First-principles data

- ThP2C (space group R-3m), on the lattice of ThB2C: vdW-DF-cx density of states within about 0.4 eV of the Fermi level 0.394 states/eV per atom